Simulation summary

Calculations on the (201) surface plane of fresnoite (TiBa2Si2O8) with DFT (r2SCAN) (remark: may be polar) yield a specific surface energy of 1.03 J m-2.

Calculations on the (101) surface plane of KGaS2O8 in C2/m, #12 with DFT (r2SCAN) yield a specific surface energy of 0.39 J m-2.

Calculations on the (100) surface plane of GaSn16B7F56 in Cm, #8 with r2SCAN+rVV10 yield a specific surface energy of 0.19 J m-2.

With DFT (r2SCAN), we obtain for the (10-12) surface plane of TiHf2C3 in P-3m1, #164 a specific surface energy of 1.80 J m-2.